First-principles data

According to rev-vdW-DF2, the loss of one H atom from adsorbed CCCCHO to the Ru(10-11) surface, leaving CCCCO* and H* (remark: this method missed its lab check) has a transition-state energy relative to the adsorbed reactant of 0.80 eV.

According to optB88-vdW//rev-vdW-DF2, splitting of CH₃NCH* into CH₃N* + CH* on the mixed aluminum/cobalt-terminated CoAl(110) surface (remark: the same calculation in rev-vdW-DF2 missed its lab check) has a transition-state energy relative to the adsorbed reactant of 1.08 eV.

At the rev-vdW-DF2 level, CHCCHCCH* → CHCCH* + CHC* on Si-terminated PtSi(011) (lattice parameters b < a < c) (remark: this method missed its lab check; a much lower path may exist) shows a transition-state energy relative to the adsorbed reactant of 2.22 eV.

According to r2SCAN+rVV10//rev-vdW-DF2, the loss of one H atom from adsorbed CH₃C to the Ir(111) surface, leaving CH₂C* and H* (remark: the same calculation in rev-vdW-DF2 missed its lab check) has a transition-state energy relative to the adsorbed reactant of 0.85 eV.

At the RPBE//rev-vdW-DF2 level, the reaction Hf(CH3NCH2)(N(CH3)2)* → Hf(N(CH3)2)* + CH3NCH2* on Si-terminated HfSi(210) (axes b < c < a) (remark: the top lies below the separated reactants or products) shows a transition-state energy relative to the adsorbed reactant of 1.42 eV.

According to optB88-vdW//rev-vdW-DF2, the reaction Ni(dmap)* → Ni(CH3N(CH3)CH2C(CH3)O)* + H* on Al/Ni-terminated NiAl(110) (dmap: 1-dimethylamino-2-propoxide) (remark: the same calculation in rev-vdW-DF2 missed its lab check; the barrier may be too low, as DFT didn't follow the whole path) has a transition-state energy relative to the adsorbed reactant of 1.15 eV.

At the optB88-vdW//rev-vdW-DF2 level, the loss of one F atom from adsorbed Al(CH₃)₂F to the Rh(111) surface, leaving Al(CH₃)₂* and F* (remark: the same calculation in rev-vdW-DF2 missed its lab check) shows a transition-state energy relative to the adsorbed reactant of 1.41 eV and an ETS relative to the gas-phase reactant of -0.47 eV.

At the optB88-vdW//rev-vdW-DF2 level, the reaction cyclo[CH(SiI₂)CHCHCHCH]* → (Cp)* + SiI₂* on Si-terminated TaSi₂(10-12) (remark: the same calculation in rev-vdW-DF2 missed its lab check) shows a transition-state energy relative to the adsorbed reactant of 1.15 eV.

According to rev-vdW-DF2, the reaction B2* → 2 B* on Si-terminated NbSi2(10-12) (remark: this method missed its lab check; the surface itself rearranges; a lower path, on which other bonds change too, may exist) has a transition-state energy relative to the adsorbed reactant of 0.90 eV.

At the rev-vdW-DF2 level, the elementary step Mo(OH)* → Mo* + OH* on the Si-terminated Mo₃Si(110) slab (remark: this method missed its lab check) shows a transition-state energy relative to the adsorbed reactant of 0.70 eV.

According to RPBE//rev-vdW-DF2, the loss of one H atom from adsorbed HCOOH to the Mo(111) surface, leaving COOH* and H* has a transition-state energy relative to the adsorbed reactant of 0.40 eV and an ETS relative to the gas-phase reactant of -0.50 eV.

According to r2SCAN+rVV10//rev-vdW-DF2, the elementary step chain-C6* → 2 CCC* on NiSi₂(111) (Si termination) (chain-C6: a chain of bare carbon atoms) (remark: the same calculation in rev-vdW-DF2 missed its lab check; the surface itself rearranges; a much lower path may exist) has a transition-state energy relative to the adsorbed reactant of 2.19 eV.

According to optB88-vdW//rev-vdW-DF2, cleavage of chlorine from surface-bound SiCl₃CH₃, with SiCl₂CH₃ and Cl both staying adsorbed, on tetragonal WSi₂(112) terminated by silicon (remark: the same calculation in rev-vdW-DF2 missed its lab check) has a transition-state energy relative to the adsorbed reactant of 0.66 eV and an ETS relative to the gas-phase reactant of 0.11 eV.

At the optB88-vdW//rev-vdW-DF2 level, the elementary step SiH₃I* → SiH₃* + I* on the Si-terminated (210) surface of TiSi (cell with b < c < a) (remark: the same calculation in rev-vdW-DF2 missed its lab check; it probably has a faster way to split) shows a transition-state energy relative to the adsorbed reactant of 0.00 eV and an ETS relative to the gas-phase reactant of -1.68 eV.

At the RPBE//rev-vdW-DF2 level, the reaction HCl* → Cl* + H* on Mo/Si-terminated tetragonal MoSi2(110) (remark: the saddle is mainly another motion than the bond's breaking) shows a transition-state energy relative to the adsorbed reactant of 0.02 eV and an ETS relative to the gas-phase reactant of -0.03 eV.

At the RPBE//rev-vdW-DF2 level, SiCl₂CH₃(ads) → CH₃(ads) + SiCl₂(ads) on Ni(111) shows a transition-state energy relative to the adsorbed reactant of 0.83 eV.

According to r2SCAN+rVV10//rev-vdW-DF2, the decomposition SiH₃Cl* → SiH₂Cl* + H* over Si-terminated IrSi(011), indexed with b < a < c (remark: the same calculation in rev-vdW-DF2 missed its lab check; the top lies below the separated reactants or products) has a transition-state energy relative to the adsorbed reactant of -0.03 eV and an ETS relative to the gas-phase reactant of -0.49 eV.

According to rev-vdW-DF2, *CH₃NC → *CH₂NC + *H on Mo₅Si₃(110) (Si-terminated) (remark: this method missed its lab check) has a transition-state energy relative to the adsorbed reactant of 0.86 eV.

According to RPBE//rev-vdW-DF2, the reaction CuO(iPr-amd)* → Cu(iPr-amd)* + O* on Cu(111) (iPr-amd: N,N'-diisopropylacetamidinate) (remark: the saddle has no imaginary mode on a rigid slab) has a transition-state energy relative to the adsorbed reactant of 0.83 eV.

According to r2SCAN+rVV10//rev-vdW-DF2, loss of the last ligand from Al(N(CH₃)₃)* to form Al* and N(CH₃)₃* on W(110) (remark: the same calculation in rev-vdW-DF2 missed its lab check; the barrier may be too low, as DFT didn't follow the whole path) has a transition-state energy relative to the adsorbed reactant of 1.18 eV.

According to rev-vdW-DF2, the dissociation of adsorbed SiH₃Cl into adsorbed SiH₃ and Cl on the Ni/Si-terminated NiSi(111) surface (remark: this method missed its lab check; a lower path, on which other bonds change too, may exist) has a transition-state energy relative to the adsorbed reactant of 0.48 eV and an ETS relative to the gas-phase reactant of 0.13 eV.

According to RPBE//rev-vdW-DF2, the transfer of one CH₃CH(CH₂)CH₃ ligand from adsorbed Al(CH₃CH(CH₂)CH₃)2 to the Al/Ir-terminated IrAl(110) surface to leave adsorbed Al(CH₃CH(CH₂)CH₃) has a transition-state energy relative to the adsorbed reactant of 0.36 eV.

According to rev-vdW-DF2, the reaction Ta(N(CH3)2)2N* → Ta(N(CH3)2)N* + N(CH3)2* on N-terminated ε-TaN(10-11) (remark: this method missed its lab check) has a transition-state energy relative to the adsorbed reactant of 1.02 eV.

According to RPBE//rev-vdW-DF2, *CH₃F → *CH₃ + *F on CoSi₂(111) (Si-terminated) (remark: only an estimate, as no saddle converged) has a transition-state energy relative to the adsorbed reactant of 0.54 eV and an ETS relative to the gas-phase reactant of 0.62 eV.

At the r2SCAN+rVV10//rev-vdW-DF2 level, the dissociation of adsorbed CH₂NH₂ into adsorbed CH₂NH and H on the N/Ti-terminated TiN(100) surface (remark: the same calculation in rev-vdW-DF2 missed its lab check) shows a transition-state energy relative to the adsorbed reactant of 1.25 eV.

At the r2SCAN+rVV10//rev-vdW-DF2 level, MoO₂(NH₃)Br₂* → MoO₂Br₂* + NH₃* on the Mo/N-terminated β-Mo₂N(001) surface (remark: the same calculation in rev-vdW-DF2 missed its lab check) shows a transition-state energy relative to the adsorbed reactant of 0.97 eV.

According to r2SCAN+rVV10//rev-vdW-DF2, the reaction Al(CH3CH(CH2)CH3)(EtCp)* → Al(CH3CH(CH2)CH3)* + (EtCp)* on Al-terminated RuAl(100) (remark: the same calculation in rev-vdW-DF2 missed its lab check) has a transition-state energy relative to the adsorbed reactant of 1.37 eV.

At the rev-vdW-DF2 level, the dissociation of adsorbed CH₃NH into adsorbed CH₂NH and H on the Al/Sc-terminated Al₃Sc(111) surface (remark: this method missed its lab check) shows a transition-state energy relative to the adsorbed reactant of 0.92 eV.

According to optB88-vdW//rev-vdW-DF2, the loss of Br from Al(CH₃CH(CH₂)CH₃)2Br* to form Al(CH₃CH(CH₂)CH₃)2* + Br* on the Al-terminated (110) facet of γ-phase TiAl (remark: the same calculation in rev-vdW-DF2 missed its lab check) has a transition-state energy relative to the adsorbed reactant of 0.14 eV and an ETS relative to the gas-phase reactant of -1.45 eV.